First-principles data

EuAu₂Ge₂ (I4/mmm); r2SCAN meta-GGA (remark: doubtful: it includes the strain energy of another functional's geometry); formation enthalpy: -0.55 eV per atom
Hf₄Zr₃CN₆ (Cm); GGA-PBEsol; density of states N(E) averaged over approximately E_F ± 0.4 eV: 0.299 states/eV per atom
Pt2CuAl (P4/mmm); r2SCAN meta-GGA; density of states N(E) averaged over approximately E_F ± 0.4 eV: 0.202 states/eV per atom
PuOsB4 (Cmmm), neutral B vacancy (site 3 of 3), 24-atom cell, from the pure elements; DFT-LDA (remark: not the ground state; doubtful: it includes the strain energy of another functional's geometry); defect formation enthalpy ΔH_f: 1.62 eV
WPt5 (Cmmm), neutral W vacancy, 36-atom cell; r²SCAN+SOC; density of states N(E) averaged over approximately E_F ± 0.4 eV: 0.838 states/eV per atom
LuCo₃ (C2/m), Ni_Co (site 2 of 3), 1/27 substitution; r2SCAN meta-GGA; density of states N(E) averaged over approximately E_F ± 0.4 eV: 0.828 states/eV per atom; degree of spin polarisation around E_F: -56.16 %; total spin magnetic moment of the cell: 36.75 μB; largest on-site spin moment: 1.834 μB
Rb₂CrCl₄ (rubidium tetrachlorochromate(II)) (I4/mmm); PBEsol+SOC; calculated band gap: 0.00 eV
Hf2InN (P63/mmc), neutral In interstitial, 32-atom cell; HSE06 hybrid DFT; density of states N(E) averaged over approximately E_F ± 0.4 eV: 0.281 states/eV per atom
VIrCoGa (F-43m), Pt_Co, 1/8 substitution; GGA-PBEsol; energy of substitution: 0.26 eV
CaLa3Pd12 (P4/mmm); TASK; density of states N(E) averaged over approximately E_F ± 0.4 eV: 0.338 states/eV per atom
Zr₃Ti₃NiSb₂ (P31m), neutral V_Ti, 27-atom supercell, referenced to the pure elements; PET-OMat-S (machine-learned potential); defect formation enthalpy ΔH_f: 2.30 eV
Ag₃ScAl₂O₆ (C2/m); HISS; strong optical absorption onset E_onset at 10 μm⁻¹: 4.832 eV; optical reflectance for 589 nm light: 13.57 %; index of refraction at 589 nm: 2.167; extinction coefficient k at 589 nm: 0.000; index of refraction at 193 nm: 2.324; extinction coefficient k at 193 nm: 1.660